First-principles data

Task: estimate the HSE06 hybrid DFT result for rooseveltite (AsBiO4).
Answer: ΔHf -1.3 eV/atom
In the lab, AsBiO4 (phase not stated) shows a formation enthalpy of -795.21 kJ/mol, or -1.3736 eV/atom (298.15 K).

Task: estimate the r2SCAN meta-GGA result for L12-ordered IrMn3(111) surface.
Answer: surface formation energy 1.9 J/m²